orthorhombic P(010) on a hexagonal GaN(11-20) substrate was studied in r2SCAN+rVV10, where its work of separation equals 0.483 J/m², its shortest distance across equals 1.76 Å and its interface dipole equals 0.0198 eV.
Within r2SCAN+rVV10 with HSE06 band edges, Pm-3m RbAu(110) on P63/mmc MoSe2(0001) is found to have a valence offset (film less substrate) of 1.63 eV and a conduction offset (film less substrate) of 0.406 eV.
bcc Ta(100) on an orthorhombic Y<sub>3</sub>TaO<sub>7</sub>(010) substrate was studied in r2SCAN+rVV10 (remark: this method failed a lab check: work of separation), where its work of separation equals 1.35 J/m².
the cubic InAs(110)/orthorhombic MgB<sub>7</sub>(011) heterointerface was studied in r2SCAN+rVV10 with HSE06 band edges, where its valence offset (film less substrate) equals -0.0819 eV and its conduction offset (film less substrate) equals -1.94 eV.
the Cd/InGaAs<sub>2</sub>(110) contact was studied in r²SCAN, where its interface energy equals 0.466 J/m².
Within r2SCAN+rVV10 with HSE06 band edges, R-3c IrF3(01-12) on R-3c Al2O3(01-12), fit 2 is found to have a valence offset (film less substrate) of 2.25 eV and a conduction offset (film less substrate) of -2.71 eV.
Within r2SCAN+rVV10, the potassium hexachloroplatinate (100)/iridium trifluoride (10-11) interface is found to have a work of separation of 0.919 J/m², a shortest distance across of 2.25 Å and an interface dipole of -2.88 eV.
the ZrSSe/WSeTe vdW heterojunction was studied in r2SCAN+rVV10 with HSE06 band edges (remark: unreliable, as it has next to no gap; this method failed a lab check: barrier for holes), where its hole barrier from the lower sheet into the upper equals 1.26 eV.
hexagonal ZrNi<sub>3</sub>(10-10) on a tetragonal BaZrN<sub>2</sub>(001) substrate was studied in r2SCAN+rVV10, where its shortest distance across equals 2.00 Å and its interface dipole equals 3.08 eV.
hexagonal SrCuAs(10-10) on a cubic NaCl(100) substrate was studied in r2SCAN+rVV10, where its work of separation equals 0.319 J/m², its shortest distance across equals 2.45 Å and its interface dipole equals 0.880 eV.
Within HSE06+SOC, InGaSb (50% In)/In<sub>0.6875</sub>Al<sub>0.3125</sub>As<sub>0.5</sub>Sb<sub>0.5</sub>, strained to GaSb (001) is found to have an electron barrier from the first layer into the second of -0.138 eV, a hole barrier from the first layer into the second of 0.484 eV, a theoretical first layer's gap of 0.328 eV and a theoretical second layer's gap of 0.674 eV.
Within r2SCAN+rVV10, Ag(111) on NaCl(001) (rock salt structure) (remark: this method failed a lab check: a work of adhesion's change between two substrates) is found to have a work of separation of 0.370 J/m², a work of adhesion (at most twice the metal's surface energy) of 0.373 J/m² and a contact angle of 134 degrees.
Within r2SCAN+rVV10, cubic Si(110) on a tetragonal CuGaS<sub>2</sub>(110) substrate is found to have a work of separation of 2.19 J/m², a shortest distance across of 2.22 Å and an interface dipole of 0.302 eV.
an In<sub>3</sub>Ti electrode on a-Al<sub>2</sub>O<sub>3</sub> was studied in r²SCAN (remark: a learned potential made the glass; this method failed a lab check: effective work function on HfO₂), where its effective work function equals 4.08 eV.
Within r2SCAN+rVV10, delafossite PtCoO<sub>2</sub>(0001) on a pyrochlore Ca<sub>2</sub>Nb<sub>2</sub>O<sub>7</sub>(110) substrate (remark: this method failed a lab check: work of separation) is found to have a work of separation of 1.48 J/m².
Ni2Si on BP(001) was studied in r²SCAN, where its interface energy equals 1.30 J/m².
Within r2SCAN+rVV10, rock-salt KF(100) on a tetragonal CuInS<sub>2</sub>(110) substrate is found to have a work of separation of 0.420 J/m², a shortest distance across of 2.13 Å and an interface dipole of -2.98 eV.
Pm-3m ScAl3(110) on Pm-3m FeCo(110) was studied in r2SCAN+rVV10, where its work of separation equals 3.88 J/m², its shortest distance across equals 2.39 Å and its contact potential equals -0.916 eV.
Pnma Ni2Si(001) on Fm-3m Au(111), fit 2 was studied in r2SCAN+rVV10, where its work of separation equals 2.84 J/m², its shortest distance across equals 2.41 Å and its contact potential equals -0.298 eV.
Within r2SCAN+rVV10, P63/mmc GaS(0001) on Fm-3m GeTe(100) is found to have a work of separation of 0.296 J/m², a shortest distance across of 3.67 Å and an interface dipole of -0.0207 eV.
Within r2SCAN+rVV10 with HSE06 band edges, W(110) on YF<sub>3</sub>(111) (β-YF3 structure) is found to have an electron barrier of 3.70 eV.
Within r2SCAN+rVV10 with HSE06 band edges, F-43m BeTe(100) on F-43m ZnTe(110) is found to have a valence offset (film less substrate) of 0.531 eV and a conduction offset (film less substrate) of 0.881 eV.
Within r2SCAN+rVV10, cubic PtP<sub>2</sub>(110) on an orthorhombic LaFeO<sub>3</sub>(100) substrate is found to have a work of separation of 1.48 J/m², a shortest distance across of 2.13 Å and an interface dipole of 0.936 eV.
the tetragonal InGaAs<sub>2</sub>(100) [zincblende (110)]/hexagonal MoSe<sub>2</sub>(0001) heterointerface, lattice match 2 was studied in r2SCAN+rVV10 with HSE06 band edges, where its valence offset (film less substrate) equals 0.504 eV and its conduction offset (film less substrate) equals -0.339 eV.